DFT results

## Al1 In2 Sb3 in Cmcm, orthorhombic
PBEsol results
atomic volume: 25.5 A^3/atom